First-principles data

C2 adsorbed on Ru(0001) was studied in rev-vdW-DF2, where its nearest-neighbour C_ads–Ru_surf distance equals 2.02 angstrom and its r(C–C) within the adsorbate equals 1.38 angstrom.
Within rev-vdW-DF2, AcOH adsorbed on the bare RuAl(110) surface (non-dissociative adsorption, θ = 1.00 nm⁻²) is found to have a shortest interfacial C-Ru bond, adsorbate C to substrate Ru of 2.10 angstrom.
Within rev-vdW-DF2, CH₃C(CH₂)CH₃ on the Ru/Si-terminated CsCl-type RuSi(110) surface is found to have a nearest-neighbour C_ads–Ru_surf distance of 2.29 angstrom and a longest C-C bond length in the adsorbate of 1.51 angstrom.
RuCpEt(CO)2 adsorbed on bare RuO2(110) (non-dissociative adsorption, θ = 0.85 nm⁻²) was studied in r2SCAN+rVV10 (remark: the slab's magnetism is unchecked; the slab's magnetism is probably much exaggerated), where its shortest interfacial C-Ru bond, adsorbate C to substrate Ru equals 2.60 angstrom, its shortest interfacial O-Ru bond, adsorbate O to substrate Ru equals 2.25 angstrom, its maximum change in Ru–C bond length upon adsorption equals -0.024 angstrom, its maximum change in C–H bond length upon adsorption equals 0.016 angstrom and its maximum change in C–O bond length upon adsorption equals 0.015 angstrom.